First-principles data

Formula & Theory & Remark & n (λ = 633 nm) \\
\hline
amorphous Zn70Ga30 oxide & r2SCAN with HSE06's shift & a learned potential made the glass & 1.987 \\
melt-quenched amorphous In$_{0.79}$Ge$_{0.21}$O$_{1.605}$ & r2SCAN with HSE06's shift & a learned potential made the glass & 2.061 \\
melt-quenched amorphous Sn$_{0.55}$Zn$_{0.34}$Ga$_{0.11}$O$_{1.605}$ & r2SCAN with HSE06's shift & a learned potential made the glass & 2.057 \\
melt-quenched amorphous Si-N-H (30 at.% N and 12 at.% H, balance Si, mass density 2.165 g cm⁻³) & r2SCAN with HSE06's shift & a learned potential made the glass; this method failed a lab check: refractive index & 3.052 \\
melt-quenched amorphous Si–B–N (23 at.% Si, 58 at.% B and 19 at.% N, mass density 2.611 g cm⁻³) & r2SCAN with HSE06's shift & a learned potential made the glass; this method failed a lab check: refractive index & 3.226 \\
melt-quenched amorphous In$_{0.42}$Zn$_{0.4}$Mg$_{0.18}$O$_{1.21}$ & r2SCAN with HSE06's shift & a learned potential made the glass & 2.045 \\
melt-quenched amorphous Zn$_{0.59}$In$_{0.23}$Si$_{0.18}$O$_{1.295}$ & r2SCAN with HSE06's shift & a learned potential made the glass & 1.923 \\
amorphous Sn42Ga38Zn20 oxide & r2SCAN with HSE06's shift & a learned potential made the glass & 2.008 \\
amorphous Si67N33 at 2.565 g/cm³ & r2SCAN with HSE06's shift & a learned potential made the glass; this method failed a lab check: refractive index & 3.371 \\
melt-quenched amorphous Al$_{0.35}$Zn$_{0.34}$In$_{0.31}$O$_{1.33}$ & r2SCAN with HSE06's shift & a learned potential made the glass & 1.903 \\
melt-quenched amorphous Zn$_{0.54}$Mg$_{0.17}$In$_{0.15}$W$_{0.14}$O$_{1.355}$ & r2SCAN with HSE06's shift & a learned potential made the glass & 2.029 \\
melt-quenched amorphous B-C-H-Si (18 at.% C, 18 at.% H and 16 at.% Si, balance B, mass density 1.914 g cm⁻³) & r2SCAN with HSE06's shift & a learned potential made the glass; this method failed a lab check: refractive index & 2.933 \\